Ga₄Al₂P₃As₃ [P4̄m2, tetragonal] by HSE06 (remark: doubtful: it includes the strain energy of another functional's geometry) → ΔH_f -0.55 eV/atom
Ga2AsSb [I-42d] by r2SCAN → ΔH_f -0.33 eV/atom
Sc₂Co₃Ge [P6₃/mmc, hexagonal] by AM05 → ΔH_f -0.56 eV/atom
La₃FeC₃ [Cmcm, orthorhombic] by PBEsol → ΔH_f -0.11 eV/atom